First-principles data

According to r2SCAN+rVV10, the etch step (*O)3TiF + HF(g) → (*O)2TiF2···*OH (HF adding across the Ti-O back bond; Ti in place of the reacting Si atom) on hydroxylated α-cristobalite SiO$_{2}$(101) (4.9 OH/nm², single silanols) (1.63 nm² supercell) (remark: charges from the smooth valence density) has a net Bader charge on the Ti atom involved in the reaction at the transition state of 2.35 e, a net Bader charge on the O atom involved in the reaction at the transition state of -1.45 e, a net Bader charge on the F atom involved in the reaction at the transition state of -0.74 e and a net Bader charge on the H atom involved in the reaction at the transition state of 0.71 e.